Compound & Space group & Case & Functional & Calculated band gap [eV] \\
\hline
Hf$_2$NbSe$_2$Te$_4$ & P3m1, trigonal & (0001)-plane biaxial strain: +1.5% & MN12-SX & 0.00 \\